Calculated properties

An O atom (of a hydroxyl; neighbours In at 2.18 Å (which has 6 O), In at 2.19 Å (5 O), In at 2.32 Å (6 O); H at 0.983 Å; 0.98 Å from the defect) at interstitial H (charge +1; as a hydroxyl; nearest metals Zn at 2.3 Å, In at 2.4 Å, In at 2.4 Å, In at 2.6 Å and In at 3.7 Å) in a-InZnO (In:Zn = 5:1) (1 eV line broadening, absolute energy scale set by the measured peak of ZnO) was studied in r2SCAN with half a core hole (remark: not checked against measurements; a learned potential made the glass), where its O K-edge absorption cross section at the 1st of 2 peaks equals 0.83 Mb and its O K-edge absorption cross section at the 2nd of 2 peaks equals 1.25 Mb. The band of the skeletal bend at Mo bonded to three N and O (mixed with the skeletal bend at N bonded to two C and Mo; 2 modes per cell) at the reacting site before the step O-Mo(NMe2)3* → O-MoH(NMe2)2* + MeN=CH2 (earlier: Mo(NMe2)4 binds at O-H and loses NMe2 as HNMe2) on (101)-oriented alpha-cristobalite SiO2 with 4.9 Q3 Si-OH surface sites per nm² (1.6 nm² surface cell) was studied in DFT (PBEsol) (remark: such values missed their lab check in r2SCAN+rVV10; less sure, as it couples to atoms that were held), where its intensity-weighted mean harmonic frequency equals 341 cm^-1.